DFT results

| Crystal | Theory | Remark | Distance to the nearest Mo atom (at its lowest site) [Å] | Height above the clean surface's outermost atom (at its lowest site) [Å] | Bader charge (at its lowest site) [e] | Magnitude of its Hirshfeld spin moment (at its lowest site) [μB] |
|---|---|---|---|---|---|---|
| isolated W adatom on Mo(110) whose top layer contains Ag at a fraction of 1/4 | r²SCAN+rVV10 | the adatom is metastable, as it's lower once it enters or rearranges the surface; the added element's arrangement is assumed | 2.39 | 1.32 | -0.10 | 0.00 |